DFT results

DFT (PBE) predicts that β-GaS (space group P63/mmc) has a magnetization M of 0.00 μB per atom.

HSE06 hybrid DFT gives AgBaTeF (space group P4/nmm, tetragonal) a calculated Eg (direct) of 2.52 eV.

r2SCAN meta-GGA gives V2Al (space group Immm, orthorhombic) a formation energy from the elements of -0.26 eV/atom.

r²SCAN+rVV10 gives AlHSe (space group C2, monoclinic) a magnetization M of 0.00 μB per atom.

r2SCAN meta-GGA predicts that BaPdAgPb2 (space group Cmce, orthorhombic) (no spin) has a crystallographic density Dx of 9.32 g/cm3, a cohesive energy (E_coh) of 3.40 eV/atom and an electronic density of states at the Fermi level N(EF) of 0.50 per eV per atom.

r²SCAN+rVV10 predicts that TiVO4 (space group Cmmm, orthorhombic) has a crystallographic density Dx of 4.49 g/cm3, an energy relative to competing phases of 35 meV atom⁻¹ and a cohesive energy (E_coh) of 6.54 eV/atom.

r²SCAN+U predicts that Ca2MnAlO5 (space group Pnma, orthorhombic) has a crystallographic density Dx of 3.73 g/cm3, an energy relative to competing phases of 2 meV atom⁻¹ and an electronic density of states at the Fermi level N(EF) of 0.05 per eV per atom.

HSE06 hybrid DFT gives TlGaO2 (space group R32, rhombohedral) a magnetization M of 0.00 μB per atom.